crystal, space group, case, method, computed smallest direct gap [eV], observed
ordered Ga0.75Al0.25As, "Cm, monoclinic", "(010) surface plane, 8.1 Å film", DFT (PBE), 1.543, "Ga0.75Al0.25As (alloy, F-43m): band gap = 1.81 eV (film, 300 K, direct, reflectivity)"